{"compound": "lutetium bismuth oxide (Lu2Bi4O9)", "space_group": "C2", "system": "on the lattice of La2Bi4O9", "method": "DFT-r2SCAN", "computed smallest direct gap [eV]": 1.998}
{"compound": "tantalum selenide (Ta2Se5)", "space_group": "Pmmn", "system": "-1% biaxial strain in the (001) plane", "method": "DD-r²SCANH", "computed smallest direct gap [eV]": 1.676}
{"compound": "HfPt2S2Se4", "space_group": "P3m1", "system": "at 0.5 GPa", "method": "vdW-DF2", "computed smallest direct gap [eV]": 0.941}
{"compound": "RaSb2O6", "space_group": "P-31m", "method": "DFT-PBEsol", "computed smallest direct gap [eV]": 2.975}
{"compound": "strontium aluminum niobium oxide (Sr2AlNbO6)", "space_group": "C2/m", "method": "SOGGA", "computed smallest direct gap [eV]": 3.039}
{"compound": "AlInS3", "space_group": "R3m", "method": "ωB97X", "computed smallest direct gap [eV]": 7.477}
{"compound": "beta-acetonitrile (C2H3N)", "space_group": "Cmc21", "system": "at 1 GPa", "method": "MN15-L", "computed smallest direct gap [eV]": 7.316}
{"compound": "Pb4CdS2Se3", "space_group": "R3m", "system": "at 8 GPa", "method": "DFT-HSE06", "remark": "doubtful", "computed smallest direct gap [eV]": 0.611}
{"compound": "C2H6Hg2O6S2", "space_group": "C2/c", "system": "at 6 GPa", "method": "RS-DDH", "computed smallest direct gap [eV]": 5.266}
{"compound": "RbNaGeF6", "space_group": "P312", "method": "DFT-HSE06", "computed smallest direct gap [eV]": 8.459}
{"compound": "magnesium aluminum telluride (MgAl2Te4)", "space_group": "Ama2", "system": "on the lattice of MgGa2Te4", "method": "sX-LDA", "computed smallest direct gap [eV]": 1.301}
{"compound": "Ca2TiSnPN3", "space_group": "Pm", "system": "+1.2% biaxial strain in the (001) plane", "method": "DFT-HSE06", "computed smallest direct gap [eV]": 0.943, "energy relative to the unstrained cell [meV/atom]": 2.512, "mean in-plane stress, positive in tension [GPa]": 2.372}
{"compound": "ZnPo", "space_group": "F-43m", "method": "DFT-r2SCAN", "remark": "doubtful: the gap is so narrow that the bands may be crossed or inverted", "computed smallest direct gap [eV]": 0.137}
{"compound": "C2H6Cl5SeTa", "space_group": "Cmc21", "method": "rVV10", "computed smallest direct gap [eV]": 2.085}
{"compound": "C7H8N4S", "space_group": "P2_1", "method": "HSE06+D3", "computed smallest direct gap [eV]": 3.869}
{"compound": "WSeTe", "space_group": "P6_3mc", "system": "on the lattice of ReSeTe", "method": "DFT-r2SCAN", "computed smallest direct gap [eV]": 0.987}